Formula, Case, Functional, Remark, Segregation energy from the film's middle (negative if favorable) [eV per Ta]
vacuum-separated HfO2 (001) slab containing 6 cation planes and constructed from the non-centrosymmetric orthorhombic structure (space group Pca2_1), "polar axis c, 1×2 cell, with 2 × (OH⁻ added on the positive face and H⁺ added on the negative face), doped with 1 Ta for Hf and 1 N for O per 52 Å² cell, dopants in the outermost cation layer at the polarization's positive face", one-shot HSE06 on r2SCAN+rVV10 orbitals and geometries, the same calculation in r2SCAN+rVV10 missed its lab check; includes a lasting rearrangement of the host, -1.217